Within HSE06-D3(BJ)//r²SCAN+rVV10, the reaction MoOCl4 → MoOCl4(Cl)* (in which the surface's Si-Cl bond parts, with what it took from the surface in brackets) on (101)-oriented α-cristobalite SiO2 capped with 4.9 Cl atoms per nm² of surface (1.63 nm² cell) (remark: r2SCAN+rVV10 missed its lab check on barriers) is found to have a barrier height measured from the adsorbed state of 1.51 eV and a transition-state level, with the zero of energy at the separated reactants of 0.91 eV.
The reaction [CH3O]* + Mo(cht)(CO)3 → [CH3O]Mo(cht)(CO)2* + CO (Mo(cht)(CO)3 = tricarbonyl(cycloheptatriene)molybdenum) at a full inhibitor layer of trimethoxy(propyl)silane (bound by Si(nPr)(OMe)3 → SiC5H13O2* + CH3O*; 1.7 per nm²) on clean (100) surface of TiN (1.78 nm² cell, gas at 10 Pa) was studied in transition-state theory on optB88-vdW//r²SCAN+rVV10 (remark: not checked against measurements; a spectator ligand has slipped on or left its metal; an unconfirmed saddle; with estimated vibrations), where its log10 of the rate constant from the adsorbed state in s⁻¹ at 250 °C equals -5.3.
The reaction O-H* + Ru(tmm)(CO)3 → O-Ru(CO)3(tmm·H)* (Ru(tmm)(CO)3 = tricarbonyl(trimethylenemethane)ruthenium) on aminated monoclinic HfO2(001), with 3.8 bridging NH2 and 3.8 bridging OH per nm² (1.06 nm² cell) was studied in ωB97M-V//r²SCAN+rVV10 (remark: r2SCAN+rVV10 missed its lab check on barriers; a lower path may exist; a lower, reacted state exists; crowded by its periodic images; the slab has a lower form), where its barrier height measured from the adsorbed state equals 2.77 eV.
Within transition-state theory on optB88-vdW//r²SCAN+rVV10, the reaction MoCl5 → MoCl4* + Cl* at a full inhibitor layer of 1,2-ethanedithiol (bound by ethanedithiol + OH* → C2H5S2* + H2O; 2.7 per nm²) on amorphous Al2O3 with 7.2 OH/nm² (1.11 nm² cell, gas at 10 Pa) (remark: not checked against measurements; from a constrained structure, not a true saddle; one patch of a glass that a learned potential made; the product can fall back, so it assumes a further step that takes 1 s; the slab has a lower form; with estimated vibrations) is found to have a log₁₀ of the net reaction rate per surface site (s⁻¹) at 250 °C, side reactions ignored of -10.1, a log₁₀ of the net reaction rate per surface site (s⁻¹) at 400 °C, side reactions ignored of -10.9 and a log₁₀ of the net reaction rate per surface site (s⁻¹) at 550 °C, side reactions ignored of -11.4.